First-principles data

rocksalt SnP in Fm-3m by DFT (r2SCAN) => volume 21.4 Å³ per atom
Ba1 Cu3 La1 Sb4 Th1 in Cc by r2SCAN+rVV10 => volume 24.5 Å³ per atom